Computed values

- P42/nmc tetragonal HfO$_{2}$, Mg on 3.12% of cation sites, compensating O vacancies on 1.56% of O sites, coherent with the (001) plane of the polar phase at -3% biaxial strain, in its own most stable orientation, one SQS supercell (Hf$_{31}$MgO$_{63}$): r2SCAN+rVV10 (remark: the tetragonal cell is distorted, and is tetragonal only on average) mean Bader charge of Mg 1.77 e, mean Bader charge of Hf 2.72 e, mean Bader charge of O -1.37 e
- P42/nmc tetragonal Hf$_{0.5}$Zr$_{0.5}$O$_{2}$, Mg on 3.12% of cation sites, compensating O vacancies on 1.56% of O sites, coherent with the (001) plane of the polar phase at -1% biaxial strain, in its own most stable orientation, one SQS supercell (Zr$_{16}$Hf$_{15}$MgO$_{63}$): r2SCAN+rVV10 mean Bader charge of Mg 1.77 e, mean Bader charge of Hf 2.73 e, mean Bader charge of Zr 2.70 e, mean Bader charge of O -1.36 e
- polar orthorhombic (Pca21) ZrO2 with Mg on 3.12% of the cation sites and compensating vacancies on 1.56% of the O sites, clamped to the polar phase's (001) plane at +3% biaxial strain, in its own lowest orientation, one quasi-random Zr31MgO63 cell: r2SCAN+rVV10 mean Bader charge of Mg 1.76 e, mean Bader charge of Zr 2.69 e, mean Bader charge of O -1.35 e